| Compound | Case | Functional | Remark | Total energy relative to the ferroelectric orthorhombic phase (Pca21) [meV per formula unit] |
|---|---|---|---|---|
| non-polar Pbcn phase of HfO2 with 6.25% of the cations replaced by Al and 6.25% by Nb | fully relaxed, single Hf28Al2Nb2O64 SQS | r2SCAN | not checked against measurements | -11.8 |